Simulation summary

[evGW0@PBEsol] La2Bi2O4I3Br [I4mm]: calculated smallest direct gap = 3.377 eV
[PET-OMat-S (machine-learned potential)] tetragonal CrFe5Zn2 [I4/mmm]: shear modulus (VRH average) = 52.30 GPa, aggregate Young's modulus Y (VRH) = 133.1 GPa, C11 = 135.1 GPa, C12 = 102.0 GPa, C13 = 76.77 GPa, C33 = 111.8 GPa